DFT results

KIO3 [Cm] was studied in r2SCAN meta-GGA, where its total magnetic moment per atom equals 0.00 μB/atom. Within r2SCAN meta-GGA, LaBa2AsO6 [Fm-3m] is found to have a density of 6.52 g/cc, a ΔE vs. competing phases of 78 meV atom⁻¹ and a cohesive energy per atom of 5.56 eV/atom. Within r2SCAN meta-GGA, Rh3LaSi2 [P6/mmm] is found to have a total magnetic moment per atom of 0.00 μB/atom. Within r2SCAN+rVV10, BC2N [Amm2] is found to have a total magnetic moment per atom of 0.00 μB/atom. Within HSE06 hybrid DFT, SrIBrF [C2/m] is found to have a calculated electronic band gap of 2.63 eV. Within Boltzmann equation in PET-MAD, on a structure that the potential relaxed and DFT didn't, PdGeS [P2_13] (temperature: 300) is found to have a directionally averaged lattice contribution to the thermal conductivity at 300 K (MLFF + BTE) of 17.45 W/(m K), a maximum directional lattice thermal conductivity κ_lat at T = 300 K (BTE with MLIP force constants) of 17.45 W/(m K), a smallest principal value of the MLIP-based BTE lattice thermal conductivity tensor at 300 K of 17.45 W/(m K), a κph anisotropy ratio (max/min, 300 K, MLFF + BTE) of 1.00, a direction-averaged LTC in the isotopically pure limit at 300 K (MLP-based phonon BTE) of 18.34 W/(m K) and a MLIP-BTE average phonon linewidth normalized by frequency at 300 K of 0.5 %. Cd2ScSbO6 [R-3] was studied in HSE06 hybrid DFT, where its calculated smallest direct gap equals 3.68 eV and its density equals 6.70 g/cc. marcasite-type OsP2 [Pnnm] (temperature: 300, grain: 50) was studied in r2SCAN meta-GGA, where its largest eigenvalue of κ_lat (r2SCAN, phonon BTE, T = 300 K) equals 40.39 W/(m K), its 300 K lattice thermal conductivity (LTC) in the lowest-κ direction from r2SCAN Boltzmann transport calculations equals 37.72 W/(m K), its κL,max/κL,min at 300 K (r2SCAN, BTE) equals 1.07, its mean κ_lat at 300 K with no phonon–isotope scattering (r2SCAN phonon BTE) equals 39.80 W/(m K), its average phonon broadening relative to mode frequency at 300 K from the BTE with the r2SCAN functional equals 0.5 % and its relative coherence contribution to the lattice thermal conductivity at 300 K (BTE, r2SCAN) equals 0.0 %.